Calculated properties

CH3 adsorbed on Al-terminated RuAl(100) precovered with 1.9 dmbd per nm², 1.61 nm² cell, dmbd: 2,3-dimethylbutadiene by rev-vdW-DF2 → nearest surface Al distance from adsorbate C 2.01 Å, d_C–H of the adsorbed species 1.10 Å